DFT results

Crystal; System; Functional; Remark; Overall reaction energy per atom removed [eV]
adsorbate-free α-Al2O3(0001); reaction Al* + 3 HCl(g) + pyridine(g) → Al vacancy holding 3 H + AlCl3(py)(g) (py = pyridine) at a top Al atom (originally bonded to 3 O), 1.37 nm² cell; ωB97M-V//r2SCAN+rVV10; not checked against measurements; -3.05
non-crystalline AlF3; reaction Al* + 3 F* + 2 Sn(acac)2(g) → Al vacancy + AlF(acac)2(g) + 2 SnF(acac)(g) at a top Al atom (originally bonded to 5 F), 1.39 nm² cell; HSE06-D3(BJ)//r2SCAN+rVV10; "r2SCAN+rVV10 missed its lab check on which materials etch; one site of one small amorphous model"; 2.37
β-ZrF4(100); reaction Zr* + 4 F* + 2 HNMe2(g) → Zr vacancy + ZrF2(NMe2)2(g) + 2 HF(g) at a top Zr atom (originally bonded to 6 F), 1.54 nm² cell; r2SCAN+rVV10; this method missed its lab check on which materials etch; 5.77